{"formula": "pair of neutral O and Rh atoms in vacuum", "case": "head-on impact, CM-frame energies, lowest electronic state obtained", "xc": "scalar-relativistic LDA", "remark": "not checked against measurements", "minimum approach distance at an energy of 1000 eV [Å]": 0.4454, "minimum approach distance at an energy of 3000 eV [Å]": 0.2905}
{"formula": "amorphous Al2O3 with 7.2 OH groups/nm²", "case": "O atom (in CO2; bonded to C, and to Al of the surface) of reacted CO2 (turned into CHO3 (with OH from the slab, on Al)), surface coverage 0.90 nm⁻²", "xc": "r2SCAN on r2SCAN+rVV10 geometries", "remark": "one small patch, and a learned potential made the glass; the surface is metastable, as it has a lower form; other products may be lower", "net Bader charge of the oxygen atom in the ground state [e]": -1.35, "final-state partial charge on O from Bader analysis, including the charge of the core hole [e]": -0.76, "adsorbate's uptake of Bader electrons in response to core ionisation (overstates the charge transfer)": 0.28}
{"formula": "NH2/NH-terminated amorphous Si3N4 (4.3 NH2/nm², 4.3 NH/nm²)", "case": "tricarbonyl(2,3-dimethylbutadiene)ruthenium adsorbed on a full inhibitor layer of butanal (bound by butanal → C4H8O*; 0.9 per nm²), slab cell with a surface area of 1.16 nm²", "xc": "r2SCAN+rVV10", "remark": "one patch of a glass that a learned potential made; the slab has a lower form", "nearest-neighbor distance from the molecule's O to surface H [Å]": 2.29, "Ru height of the precursor above the pristine layer's top heavy atom [Å]": -1.4, "total Bader charge of the adsorbed molecule [e]": -0.02}
{"formula": "TiCl4 on the bare CoSi2(111) surface, terminated by a complete Si-Co-Si trilayer", "case": "coverage 0.91 per nm², reacted: split into TiCl3 (on Co and Si) and Cl (on Co and Si), 1 Ti-Cl bond opened", "xc": "r2SCAN+rVV10", "remark": "not checked against measurements; other products may be lower", "energy change on reactive adsorption of the gas-phase molecule (negative if exothermic) [eV]": -1.55}
{"formula": "O-site N dopant in amorphous InGaZnO (In/Ga/Zn = 4/1/1)", "case": "0 charge state, N coordinated to one Zn at 1.99 Å and two In at 2.16 and 2.17 Å", "xc": "DFT (r2SCAN)", "remark": "a learned potential made the glass", "q_Bader of that N [e]": -1.13}
{"formula": "amorphous Ga-Zn-O with Ga:Zn = 5:1", "case": "Zn atom (bonded to 4 O at 1.94 to 2.04 Å), melt-quench model no. 2, without defects", "xc": "HSE06 on r2SCAN geometries", "remark": "such values missed their lab check; a learned potential made the glass", "C_Q(⁶⁷Zn) [MHz]": -16.9}
{"formula": "chlorine-passivated (2×1) reconstruction of the germanium (001) surface, outside the reaction site", "case": "reaction SiH2(g) → SiH2* (addition to dangling bonds; the Si atom bridges the two sites) at the two atoms of one dimer (bare Ge and bare Ge), lateral cell area of 2.56 nm²", "xc": "HSE06-D3(BJ)//r2SCAN+rVV10 with a ωB97M-V cluster correction", "remark": "not checked against measurements; a structure isn't fully relaxed", "energy change on going from the separated reactants to the product [eV]": -3.03}
{"formula": "an interstitial O2 molecule in amorphous In-Ga oxide (In:Ga = 2:1)", "case": "at a site beside a void where it rests at charge 0 as a triplet O2 molecule, with O bonded to Ga at 2.33 Å, and O bonded to In at 2.41 Å, Fermi level at the conduction band minimum, against O2 gas", "xc": "DFT (r2SCAN)", "remark": "a learned potential made the glass; not checked against measurements, and a related check on crystals missed; without dispersion; one site in one model; includes a lasting rearrangement of the glass", "ΔEf (charge -2) [eV]": 0.41}
{"formula": "H2O* + F* -> HF* + OH* on W (110)", "xc": "harmonic transition-state theory on r2SCAN+rVV10//rev-vdW-DF2", "remark": "the same calculation in rev-vdW-DF2 missed its lab check on barriers", "300 °C reverse rate constant per site at unit coverages, log10(k/s⁻¹)": 10.9}
{"formula": "pristine Ru(0001)", "case": "HfI4 adsorbed on a full inhibitor layer of trimethoxy(propyl)silane (bound by Si(nPr)(OMe)3 → SiC6H15O3* + ½ H2; 1.9 per nm²), cell footprint 1.57 nm², gas pressure set to 10 Pa", "xc": "transition-state theory on rev-vdW-DF2//r2SCAN+rVV10", "remark": "not checked against measurements; with estimated vibrations", "log10 of the equilibrium fractional coverage by the intact molecule at 250 °C, ignoring reactions": -9.0}
{"formula": "Ti2N", "sg": "P42/mnm", "xc": "DFT (r2SCAN)", "lattice parameter a [Å]": 4.943, "cell parameter along the c axis [Å]": 3.028, "measured": "a = 4.945, c = 3.034 Å (rutile)"}
{"formula": "Br adlayer on γ-TiAl (110), Al termination", "case": "lateral cell area: 1.37 nm²", "xc": "rev-vdW-DF2", "remark": "not checked against measurements; the surface itself rearranges", "mean energy of formation per adsorbate from Br2(g) at 4.4 per nm² [eV]": -1.91, "mean energy of formation per adsorbate from Br2(g) at 5.8 per nm² [eV]": -1.92, "mean energy of formation per adsorbate from Br2(g) at 7.3 per nm² [eV]": -1.90}
{"formula": "alpha-quartz SiO2", "sg": "P3221", "case": "substitutional B on the Si site, charge -1, C2 symmetry, atom: the defect's B, with 4 O as neighbours", "xc": "DFT (r2SCAN)", "on-site force constant along the stiffest axis (all other atoms fixed) [eV/Å²]": 29.6, "self-force constant along the middle principal axis with the rest of the lattice frozen [eV/Å²]": 27.0, "self-force constant along the softest principal axis with the rest of the lattice frozen [eV/Å²]": 26.9}
{"formula": "InGaZnO4 (amorphous, quench rate = 3 K/ps)", "case": "O atom (bonded to 2 In and 2 Zn; 3.70 Å from the defect) at an O vacancy (charge +2; the missing O was bonded to 1 In, 1 Ga and 1 Zn; nearest metals Ga at 2.2 Å, In at 2.3 Å, Zn at 2.3 Å, Zn at 2.7 Å and Zn at 3.2 Å)", "xc": "DFT (r2SCAN)", "remark": "such values missed their lab check; a learned potential made the glass", "¹⁷O quadrupole coupling constant (C_Q) [MHz]": 2.11, "asymmetry parameter of the nuclear quadrupole interaction": 0.85}
{"formula": "4H-SiC", "sg": "P63mc", "case": "C-site vacancy adjacent to substitutional B on the Si site, C at the h site, Si at the k site, total moment 0 μB for q = +1 and 1 μB for q = 0, metastable geometry for q = +1", "xc": "HISS", "remark": "such values missed their lab check", "PL FWHM (0 K, electron capture, initial charge +1) [eV]": 0.36, "PL band width W(0 K) for hole capture by the 0 state [eV]": 0.40}
{"formula": "Rh-for-Ta substitution in amorphous Ta50Si20N30", "case": "mean of the per-site values", "xc": "RPBE on r2SCAN geometries", "remark": "not checked against measurements; a learned potential made the glass; sites were chosen for an easy hop of the host's atom", "attractive interaction energy with a neighbouring Ta vacancy (negative if repulsive) [eV]": 0.07, "barrier to jump into a neighbouring Ta vacancy [eV]": 0.92, "difference in vacancy-mediated diffusion activation energy from Ta self-diffusion, taken as barrier difference less vacancy binding energy [eV]": -0.76}
{"formula": "MoH2Cp2 adsorbed on Si-terminated tetragonal MoSi2(112) precovered with 15.7 Si per nm²", "case": "lateral cell area: 1.65 nm²", "xc": "rev-vdW-DF2", "remark": "the surface itself rearranges; the layer rearranges into a lower form than its reference; an adsorbed state may be short-lived; the search may have missed a lower arrangement of the layer; the layer is metastable", "net atoms-in-molecules (AIM) charge of the adsorbate [e]": 0.48, "adsorbate-induced work function change [eV]": -1.73, "harmonic ν_max of the adsorbate [1/cm]": 3156}
{"formula": "CuAl2", "sg": "I4/mcm", "case": "hop of a host Al atom into an adjacent Al vacancy, d = 3.07 Å, Δ(x, y, z) = (-0.32, 0, -0.5) in fractional coordinates", "xc": "PBEsol + a wind-force scattering model", "remark": "the same calculation in r2SCAN missed its lab check", "electron-wind coefficient K = Z*_wind ρ for current along the jump (negative for a push along the electron flow) [μΩ cm]": -95}
{"formula": "gas-phase dissociative electron attachment e⁻ + MeOCH2CH2OMe → CH3OCH2CH2OCH2⁻ + H", "case": "parent molecule: 1,2-dimethoxyethane", "xc": "r2SCAN-D4//ωB97X-D3(BJ)", "remark": "not checked against measurements", "thermochemical threshold at 0 K [eV]": 3.93}
{"formula": "Si", "case": "Nb interstitial defect, μ_tot(q = +2) = 3 μB, μ_tot(q = +1) = 2 μB", "xc": "HISS", "remark": "such values missed their lab check", "PL FWHM (0 K, electron capture, initial charge +2) [eV]": 0.12, "PL band width W(0 K) for hole capture by the +1 state [eV]": 0.12}
{"formula": "pristine Mo(110)", "case": "inhibitor layer of butyl(dimethylamino)dimethylsilane (bound by SiMe2(nBu)(NMe2) → SiC8H20N* + ½ H2), slab cell with a surface area of 1.54 nm²", "xc": "RPBE//r2SCAN+rVV10", "remark": "r2SCAN+rVV10 missed its lab check on layers' densities and losses", "saturation density of molecules, until sites are exhausted or further molecules bind over 1.3 eV more weakly than the first [molecules per nm²]": 2.0}
{"formula": "amorphous Si4O5N2", "case": "one H2O molecule, at one cell's bottleneck, in a ring of 6 Si, 1 N and 5 O atoms, centred 1.91 Å from the nearest atom of the undisturbed glass, closest contact H to O 1.88 Å, at the transition state", "xc": "r2SCAN+rVV10", "remark": "a learned potential made the glass; for the intact gas, which may also react with the glass", "sum of the net Bader charges of the molecule's atoms [e]": 0.00, "longest intramolecular bond length [Å]": 0.970, "largest atomic displacement u_max (glass atoms only) [Å]": 0.50, "distortion energy of the glass matrix [eV]": 0.78}
{"formula": "gas-phase reaction Ti(NiPr2)(OMe)3 → Ti(NHiPr)(OMe)3 + propene", "xc": "transition-state theory on PBE0-D3(BJ)", "remark": "not checked against measurements", "log10 of the first-order rate coefficient at the high-pressure limit, in s⁻¹, at 200 °C": -17.8, "log10 of the first-order rate coefficient at the high-pressure limit, in s⁻¹, at 300 °C": -12.5, "log10 of the first-order rate coefficient at the high-pressure limit, in s⁻¹, at 400 °C": -8.6}
{"formula": "a regular Si-O bond near the interface of amorphous HfO2 on amorphous SiO2", "case": "1.3 Å into the amorphous SiO2 from interface 1, total charge 0, reaction: Si-O + a free H atom → Si• + H-O", "xc": "hybrid DFT (HSE06)", "remark": "one path at one site in one model; the bonds that change differ from those named; the path may cross electronic states; an end point may not be fully relaxed; more than one step, with one saddle converged; not checked against measurements", "energy of the transition state relative to the neutral site alone and a free H atom [eV]": 2.01}
{"formula": "Al", "sg": "Fm-3m", "case": "Mn-F pair (Mn on Al's site and F off-centre on a vacant Al site), 108-site supercell, 4.26 Å apart, on lattice sites 2.82 Å apart, sharing no host neighbours, F beside 3 Al", "xc": "DFT (r2SCAN)", "shortest fluorine-aluminum distance [Å]": 1.94, "off-centre shift of fluorine relative to its lattice site [Å]": 1.57}
{"formula": "hydroxylated monoclinic HfO2(-111) with 2.3×10¹⁴ cm⁻² terminal and 2.3×10¹⁴ cm⁻² bridging OH groups", "case": "reaction O-H* + O-Hf(C5H5)(NMe2)2* → (O)2Hf(C5H5)(NMe2)* + HNMe2 (later ligand exchange; following O-H* + HfCp(NMe2)3 → O-Hf(C5H5)(NMe2)2* + HNMe2; the grafted Hf is bonded to two O of the surface), lateral cell area of 1.31 nm²", "xc": "HSE06-D3(BJ)//r2SCAN+rVV10", "remark": "not checked against measurements", "E_rxn to fully separated products [eV]": 0.98, "energy of reaction to the adsorbed products (desorption not included) [eV]": 0.39, "E_des (product) [eV]": 0.59}
{"formula": "Cl–H bond scission of HCl* to Cl* + H* over Cu(111)", "xc": "rev-vdW-DF2", "length of the breaking Cl-H bond in the transition state [Å]": 1.61, "rigid-slab imaginary frequency at the first-order saddle point, given as a positive number [1/cm]": 695, "q_Bader(ads) at the TS [e]": -0.32, "ZPVE correction to the forward barrier height [eV]": -0.10}
{"formula": "gas-phase dissociative electron attachment e⁻ + MoCpMe → MoMe + Cp⁻", "xc": "PBE0-D3(BJ)//ωB97X-D3(BJ)", "remark": "not checked against measurements", "thermochemical threshold at 0 K [eV]": 1.41}
{"formula": "a-SiOCN containing 11 at.% H (Si40O40N18C10H14 cell)", "case": "one CH4 molecule, at one cell's bottleneck, in a ring of 11 Si, 2 C, 2 N and 7 O atoms, centred 2.29 Å from the nearest atom of the undisturbed glass, closest contact H to H 1.88 Å", "xc": "r2SCAN+rVV10", "remark": "not checked against measurements; the glass is a bond-switching model", "energy barrier for permeation from the gas phase to the highest saddle point on the most favourable path through the glass [eV]": 0.32, "activation energy for diffusion, from the most stable site to the top of the easiest path through the glass [eV]": 0.67, "ZPE correction to the permeation barrier [eV]": 0.11}
{"formula": "N(CH3)3* → CH3N(CH2)CH3* + H* on Rh(111)", "xc": "rev-vdW-DF2", "remark": "not checked against measurements", "reaction energy for separately adsorbed reactants and products [eV]": -0.17}
{"formula": "TiO2 with an amorphous structure", "case": "reaction Ti-O + NH3 → Ti-NH2 + H-O of one molecule with one Ti-O bond, for one 1.78 Å Ti–O bond chosen for its low-energy transition state, attacked Ti coordinated by 5 O, leaving O by 2 Ti, Ti–O–Ti angle 131°", "xc": "r2SCAN+rVV10", "remark": "this method missed its lab check on reaction energies; a learned potential made the glass; other bonds change too; the search is unsure in glasses with a metal; the attacked bond doesn't fully break", "ΔGr (T = 25 °C, pi = 1 bar for every gas) [eV]": 0.40, "ΔGr (T = 400 °C, pi = 1 bar for every gas) [eV]": 1.05, "ΔGr (T = 900 °C, pi = 1 bar for every gas) [eV]": 1.88}
{"formula": "amorphous InGaZnO_x (In/Ga/Zn molar ratio 1/1/4)", "case": "Zn atom (bonded to 4 O; 2.68 Å from the defect) at an O vacancy holding two H (charge 0; as two H on metals; the missing O was bonded to 2 Ga and 1 Zn; nearest metals Zn at 1.9 Å, Ga at 1.9 Å, Ga at 2.1 Å, Ga at 3.0 Å and Ga at 3.1 Å)", "xc": "DFT (r2SCAN)", "remark": "such values missed their lab check; a learned potential made the glass; includes a lasting rearrangement of the glass", "C_Q(⁶⁷Zn) [MHz]": 36.3, "asymmetry parameter of the nuclear quadrupole interaction": 0.16}